| Compound | Symmetry | System | Theory | Surface energy [J/m²] |
|---|---|---|---|---|
| InSnBr3 | R3c | (11-20) surface | r²SCAN+rVV10 | 0.2 |